Calculated properties

HSE06 hybrid DFT run on O–Si⁴⁺–O hop of Ge around site 9 (∠Si–O–Si = 123° and 127°) in model A of a-SiO₂ finished: ΔE_f referenced to the same atom in the Si crystal = 3.79 eV
HSE06 hybrid DFT run on P migration along the Si⁰-Si¹⁺-O path at a rough Si(001)/SiO₂ interface (entry 29, Si-Si bond length 2.36 Å, Si-O-Si bond angle 144°) finished: ΔE_f referenced to the same atom in the Si crystal = 1.98 eV, reaction energy ΔE for the diffusion step = 0.630 eV, activation barrier E_a for the diffusion jump = 1.22 eV
HSE06 (CP2K, on relaxed structures, arrangements: 3) run on Si migration along the Si²⁺–O–Si⁴⁺ path at the Si(001)/SiO₂ interface (model A, across-type path 19, Si–O–Si angle 144°) finished: ΔE_f referenced to the same atom in the Si crystal = 4.31 eV
r²SCAN (VASP, on a learned potential's structure) run on Sb hopping along O-Si⁴⁺-O in amorphous SiO2 with an oxygen vacancy (around 105: Si-O-Si 144° and 167°) finished: ΔE_f referenced to the same atom in the Si crystal = 3.27 eV